Simulation summary

We ran r2SCAN+U+rVV10 on a calcite-type iron borate(101̄4) slab and found that its ionization energy is 7.3 eV.

We ran r2SCAN+rVV10 on a Hf₄Ba₅S₁₃(001) slab [I4/mmm] and found that its ionization energy is 4.4 eV.

We ran r2SCAN+rVV10 on the (010) surface of GaTeBr [Pnnm] and found that its ionization energy is 6.6 eV.

We ran r2SCAN+U+rVV10 on the (010) surface of cobalt pyrophosphate (Co₂P₂O₇) [P2₁/c] and found that its ionization energy is 7.3 eV.